Simulation summary

Task: estimate the GGA-PBEsol result for ordered GeSe₀.₅Te₀.₅ (Cm).
Answer: volume 23.9 Å³ per atom

Task: estimate the PET-MAD-S 1.6 (machine-learned potential) result for a substitutional copper impurity at the molybdenum site (Cu_Mo) in MoAl₅ (P6₃22) (1-in-8 replacement).
Answer: substitution energy 2.22 eV

Q: What does rVV10 give for a freestanding sheet of GeRhTe₃ (R3̄) (3L)?
A: The ionization potential is 4.89 eV.

Task: estimate the GGA-PBEsol result for the (100) surface of Ir5Rh4 (I4/mmm) (12.1 Å film).
Answer: density of states within about 0.2 eV of the Fermi level 1.239 states/eV per atom

Task: estimate the r²SCAN+SOC result for a substitutional indium impurity at the aluminum site (In_Al) in NpPd₅Al₂ (I4/mmm) (with 25% indium) (remark: not the ground state).
Answer: density of states within about 0.4 eV of the Fermi level 0.442 states/eV per atom, net spin moment of the cell 6.797 μB, largest spin moment on one atom 3.488 μB and largest orbital moment on one atom, in size 1.801 μB

Q: What does GGA-PBEsol give for the (11-20) surface of MnCo3 (P-6m2) (7.3 Å film) (remark: doubtful)?
A: The work function is 4.29 eV.

Task: estimate the HSE06+D3(BJ) result for Nb₂ReWSe₈ (Cm) (remark: doubtful: it includes the strain energy of another functional's geometry).
Answer: energy of mixing from NbReSe4 and NbWSe4 in the Pm structure -4.690 meV/atom

Q: What does GGA-PBEsol give for Cs₂AlF₅ (P4/mmm)?
A: The elastic constant C44 is 15.97 GPa, the Poisson's ratio (Hill average) is 0.262, the longitudinal speed of sound in a polycrystal is 3.502 km/s, the transverse speed of sound in a polycrystal is 1.989 km/s, the elastic Debye temperature is 240.9 K and the hole mass (harmonic mean over directions) is 3.849 m_e.

Task: estimate the TM result for Hf substituting for V (site 2 of 2) in V2WMoSi8 (P2/m) (1 in 4) (remark: doubtful: it includes the strain energy of another functional's geometry).
Answer: substitution energy 0.79 eV

Task: estimate the DFT-LDA result for ordered Ba₂.₅Ca₀.₅Mg₂ (P4/mmm).
Answer: density of states within about 0.2 eV of the Fermi level 0.921 states/eV per atom

Task: estimate the HSE result for a (001) slab of cubic ZnO₂ (7.3 Å slab).
Answer: ionization potential 6.08 eV

Q: What does SevenNet-l3i5 (machine-learned potential) give for a neutral missing cobalt atom (v_Co) in Co₂AuS₄ (I4₁/amd) (vs. pure elements, 28 atoms/cell)?
A: The defect formation energy is 2.77 eV.